Q: What does r²SCAN with HSE06 band edges give for the N_S defect in ordered MgSe0.2S0.8 (I4/mmm) (Wyckoff 4e, x = 0, y = 0, z = 0.3)?
A: The (0/-) defect level above the top of the valence band is 0.69 eV and the (0/-) defect level below the bottom of the conduction band is 2.82 eV.